Computed values

HSE run on cubic GaAgCs2Cl6 in Fm-3m finished: calculated energy band gap = 2.31 eV
r²SCAN+rVV10 run on tetragonal TlNaCl4 in I-42m finished: calculated energy band gap = 2.40 eV